Simulation summary

crystal; space group; functional; remark; ScTaO₄–YTaO₄ mixing energy (Pc endmembers as reference) [meV per atom]
YScTa₂O₈; P1, no. 1; LDA; doubtful: it includes the strain energy of another functional's geometry; 38.04